Within r2SCAN meta-GGA, NaLaTi2O6 (P4/mmm) (-0.8% uniaxial strain along [110]) is found to have an a-axis length of 3.855 Å, a unit-cell edge length c of 7.845 Å, a mass per unit volume of 5.038 g/cm^3, a mean nearest-neighbor separation of 2.081 Å, a minimum first-shell coordination distance d_min of La of 2.661 Å and a maximum first-shell La–neighbour separation r_max of 2.739 Å.
Within LAK, Fe3Co4Ge (P4/mmm) is found to have a ΔEf of -0.24 eV per atom.
Ru3Ga (Fm-3m) was studied in r2SCAN meta-GGA, where its magnetic moment per atom equals 0.65 μ_B/atom.
Within SevenNet-l3i5 (machine-learned potential), Ta6W (C2/m) is found to have a lowest zone-centre optic mode frequency (negative when imaginary) of 72.37 cm-1.
Within LAK, InGaSeTe (P-6m2) (remark: doubtful: it includes the strain energy of another functional's geometry) is found to have a ΔEf of -0.50 eV per atom.
Ti2PtAl3 (P63/mmc) was studied in DFT-LDA, where its average DOS within approximately ±0.4 eV of the Fermi level equals 0.981 states/eV per atom and its maximum local spin moment equals 0.000 Bohr magnetons.
TiMo3W2PtCu (Pm) was studied in r2SCAN meta-GGA, where its average DOS within approximately ±0.2 eV of the Fermi level equals 0.968 states/eV per atom.
Within DFT (PBEsol), Cu2CoI4 (Fmm2) is found to have a maximum local spin moment of 2.096 Bohr magnetons.